Cr1 Cs1 Se2(11-20) slab (No. 166), 3.9 Å film by DFT (r2SCAN) → work function φ 3.33 eV